Simulation summary

An O atom (bonded to 1 Ga and 2 Zn at 1.81 to 2.00 Å) in amorphous In-Ga-Zn-O (In:Ga:Zn = 1:1:2) (defect-free, quenched sample 3) was studied in DFT-r2SCAN (remark: such values missed their lab check; a learned potential made the glass), where its quadrupole coupling C_Q of ¹⁷O equals 4.16 MHz and its field-gradient asymmetry η equals 0.86. An O atom (bonded to 1 In, 2 Ga and 1 Zn at 1.88 to 2.23 Å) in low-density a-InGaZnO$_{4}$ (ρ = 5.53 g/cm³) (defect-free, quenched sample 2) was studied in LAK on r2SCAN geometries (remark: such values missed their lab check; a learned potential made the glass), where its quadrupole coupling C_Q of ¹⁷O equals 2.81 MHz. Within HSE06 on r2SCAN geometries, an O atom (bonded to 3 Ga; 2.41 Å from the defect) at an O vacancy holding one H (charge +1; as H on metal; the missing O was bonded to 4 Ga; nearest metals Ga at 1.8 Å, Ga at 2.0 Å, Ga at 2.2 Å, Ga at 2.2 Å and Ga at 3.3 Å) in amorphous In-Ga-O with In:Ga = 1:2 (remark: such values missed their lab check; a learned potential made the glass) is found to have a quadrupole coupling C_Q of ¹⁷O of 5.09 MHz. Within HSE06 on r2SCAN geometries, an O atom (bonded to 4 In; 2.78 Å from the defect) at an O vacancy holding one H (charge -1; as H on metal; the missing O was bonded to 3 In and 1 Ga; nearest metals In at 2.2 Å, In at 2.2 Å, Ga at 2.6 Å, In at 2.9 Å and In at 3.0 Å) in amorphous In-Ga-Zn-O (In:Ga:Zn = 4:1:1) (remark: such values missed their lab check; a learned potential made the glass; metals trap two of the electrons, and in HSE06 such forms are almost never as stable as charge +1; includes a lasting rearrangement of the glass) is found to have a quadrupole coupling C_Q of ¹⁷O of 2.75 MHz. Within HSE06 on r2SCAN geometries, an O atom (bonded to 3 Ga; 3.48 Å from the defect) at an O vacancy (charge +2; the missing O was bonded to 3 Ga; nearest metals Ga at 2.2 Å, Ga at 2.3 Å, Ga at 2.7 Å, Ga at 3.3 Å and Ga at 3.8 Å) in amorphous Ga$_{2}$O$_{3}$ (a-Ga$_{2}$O$_{3}$) (remark: such values missed their lab check; a learned potential made the glass) is found to have a quadrupole coupling C_Q of ¹⁷O of 5.20 MHz. An O atom (bonded to 4 Zn; 2.84 Å from the defect) at an O vacancy holding two H (charge 0; as two H on metals; the missing O was bonded to 1 In and 3 Zn; nearest metals Zn at 1.9 Å, Zn at 2.1 Å, Zn at 2.2 Å, In at 2.3 Å and Zn at 3.0 Å) in amorphous In-Zn-O with In:Zn = 1:3 was studied in LAK on r2SCAN geometries (remark: such values missed their lab check; a learned potential made the glass), where its quadrupole coupling C_Q of ¹⁷O equals 2.27 MHz. An O atom (bonded to 2 In and 2 Zn at 1.92 to 2.29 Å) in amorphous In-Ga-Zn-O (In:Ga:Zn = 5:1:6) (defect-free, quenched sample 3) was studied in r2SCAN with semicore states (remark: such values missed their lab check; a learned potential made the glass), where its quadrupole coupling C_Q of ¹⁷O equals -1.67 MHz. An O atom (neighbours Ga at 1.86 Å (which has 4 O), Ga at 1.88 Å (4 O), Ga at 1.88 Å (4 O); 2.98 Å from the defect) at an O vacancy holding one H (charge +1; as H on metal; the missing O was bonded to 1 In, 1 Ga and 1 Zn; nearest metals Zn at 1.8 Å, In at 2.2 Å, Ga at 2.7 Å, Zn at 3.3 Å and Zn at 3.7 Å) in amorphous In-Ga-Zn-O (In:Ga:Zn = 1:3:2) was studied in LAK on r2SCAN geometries (remark: such values missed their lab check; a learned potential made the glass), where its quadrupole coupling C_Q of ¹⁷O equals 5.26 MHz and its field-gradient asymmetry η equals 0.25.